Simulation summary

With PBE+D3(BJ), we obtain for monoclinic InSe (+1.5% (010) biaxial strain) a longest distance from In to its first shell of neighbours of 2.835 Å and a strain normal to the (010) plane of -0.927 %.
Calculations on Ag3 Cu1 In4 [Pmm2, orthorhombic] (-0.75% (001) biaxial strain) with DFT (r2SCAN) yield a longest distance from In to its first shell of neighbours of 3.453 Å and a strain normal to the (001) plane of 1.134 %.
With DFT (LDA), we obtain for In3Sb [Pmm2] a longest distance from In to its first shell of neighbours of 3.475 Å.
Calculations on Al4 As6 Ga1 In1 [C222, orthorhombic] (+1.2% (001) biaxial strain) with DFT (r2SCAN) yield a longest distance from In to its first shell of neighbours of 2.618 Å and a strain normal to the (001) plane of -1.167 %.
Calculations on Ga1 In1 Se2 [I222, orthorhombic] (+2% (001) biaxial strain) with DFT (PBE) yield a longest distance from In to its first shell of neighbours of 3.521 Å and a strain normal to the (001) plane of -1.500 %.
Calculations on Al1 As8 Ga4 In3 [Pm, monoclinic] (-2% (001) biaxial strain) with DFT (PBE) yield a longest distance from In to its first shell of neighbours of 2.664 Å and a strain normal to the (001) plane of 1.283 %.
Calculations on In1 N4 Sc2 Y1 [P2/m, monoclinic] ([001] axis strained uniaxially by +1%) with DFT (PBE) yield a longest distance from In to its first shell of neighbours of 2.449 Å and a mean transverse strain of -0.213 %.
Calculations on In1 N6 Sc5 [Cmmm, orthorhombic] (+1.5% (100) biaxial strain) with DFT (PBE) yield a longest distance from In to its first shell of neighbours of 2.398 Å and a strain normal to the (100) plane of -0.926 %.
Calculations on Cu1 In1 O1 [Aem2, orthorhombic] ([100] axis strained uniaxially by -1.5%) with DFT (PBEsol) yield a longest distance from In to its first shell of neighbours of 2.545 Å and a mean transverse strain of 0.906 %.
Calculations on Ga1 In2 N3 [Cm, monoclinic] (-1.5% (010) biaxial strain) with DFT (PBEsol) yield a longest distance from In to its first shell of neighbours of 2.175 Å and a strain normal to the (010) plane of 1.316 %.
Calculations on Ga3 In1 Sb4 [Amm2, orthorhombic] (pressure: 2 GPa) with DFT (r2SCAN) yield a longest distance from In to its first shell of neighbours of 2.758 Å and a change in volume of -3.671 %.
With DFT (PBE), we obtain for Al1 Ga3 In2 N6 [Pm, monoclinic] (+0.75% (001) biaxial strain) a longest distance from In to its first shell of neighbours of 2.192 Å and a strain normal to the (001) plane of -0.340 %.
Calculations on In6P5As [C222] (-1.2% biaxial strain in the (001) plane) with DFT (r2SCAN) yield a longest distance from In to its first shell of neighbours of 2.613 Å and a strain normal to the (001) plane of 1.294 %.
Calculations on In1 N2 Sc1 [Pna2₁, orthorhombic] ([100] axis strained uniaxially by -1.2%) with DFT (PBEsol) yield a longest distance from In to its first shell of neighbours of 2.176 Å and a mean transverse strain of 0.479 %.
Calculations on InGaN2 [Cm] (+1.5% uniaxial strain along [100]) with DFT (PBE) yield a longest distance from In to its first shell of neighbours of 2.202 Å and a mean transverse strain of -0.397 %.
Calculations on AuAg9In2 [Cmmm] (at 12 GPa) with DFT (r2SCAN) yield a longest distance from In to its first shell of neighbours of 2.893 Å and a change in volume of -8.828 %.